rock-salt MgO, Pt replacing Mg (Pt_{Mg}), charge +2, atom: Mg with 6 O at 2.05 to 2.14 Å, 3.0 Å from the defect | DFT-r2SCAN | QTAIM atomic charge of Mg in the ground state: 1.67 e | defect-induced change in the Bader charge on magnesium: 0.00 e